Computed values

Compound, Symmetry, Case, Method, Result
La2AgCu3Al4, "P-4m2, no. 115", "platinum-for-silver substitution, site fraction 1/4", r²SCAN, unit cell dimension a 4.302 Å; lattice parameter c 10.39 Å; ⟨d⟩ from the doped site to its 4 NNs 2.469 Å; ΔV_atom/V_atom -0.498 %
ScZrSnC, "P-6m2, no. 187", -, PBEsol, formation energy per atom -0.8 eV/atom